When 6-atom Ti cluster on the Ag(111) surface (most favorable stacked or standing-up configuration) is calculated with r²SCAN+rVV10, the shortest Ti-Ti bond length in the cluster is 2.42 Å, the nearest-neighbour distance to surface Ag is 2.66 Å, the cluster charge by Bader (QTAIM) partitioning is 2.54 e, the sum of the Hirshfeld spin moments of the cluster atoms is 0.1 μ_B and the metal–support adhesion energy of the whole cluster, with the free cluster held in its adsorbed shape (positive if bound) is 8.95 eV.